{"compound": "Y2PtAu", "space_group": "Pmc21, orthorhombic", "method": "r2SCAN", "DOS at the Fermi level (SOC included) [per eV per atom]": 0.58}
{"compound": "HfZr3W8", "space_group": "R3m, rhombohedral", "method": "r2SCAN", "smallest tungsten–tungsten separation d_min [Å]": 2.69, "minimum Hf–W interatomic distance [Å]": 3.15, "minimum Zr–W interatomic distance [Å]": 3.15}
{"compound": "BaAg2MnBr8", "space_group": "P-1", "method": "r2SCAN+U+rVV10", "effective electron mass at 23° to the [101] direction [mₑ]": 0.74, "conduction-band effective mass 8° off the ac-plane normal [mₑ]": 7.5, "effective electron mass at 2° to the [10−1] direction [mₑ]": 16}
{"compound": "Ac2FeSnO6", "space_group": "P21/c, monoclinic", "method": "r2SCAN+U", "calculated smallest direct band-gap energy Eg,dir [eV]": 2.35, "calculated band-gap energy (incl. SOC) [eV]": 2.20}
{"compound": "HgCdTe2", "space_group": "R3m", "method": "r2SCAN+rVV10", "energy offset between the first and second valence bands [eV]": 0.00}
{"compound": "La2Pd3ZnAl4", "space_group": "P-4m2, tetragonal", "method": "r2SCAN", "unsigned quadrupole coupling constant (QCC) of Zn [MHz]": 8.91, "frequency of the uppermost Zn NQR line [MHz]": 2.67}
{"compound": "W2Ir9Pd", "space_group": "P4/mmm, tetragonal", "method": "r2SCAN", "minimum W–Ir interatomic distance [Å]": 2.63, "smallest iridium–iridium separation d_min [Å]": 2.70, "minimum Ir–Pd interatomic distance [Å]": 2.74}
{"compound": "Nb3AuC2", "space_group": "P63/mmc", "method": "r2SCAN", "Nb 4d orbital occupancy per atom": 4.0, "DOS-weighted average of E − EF over occupied Nb 4d states [eV]": -3.74, "Au 5d orbital occupancy per atom": 9.6, "DOS-weighted average of E − EF over occupied Au 5d states [eV]": -4.63, "C 2p orbital occupancy per atom": 3.2, "DOS-weighted average of E − EF over occupied C 2p states [eV]": -4.77}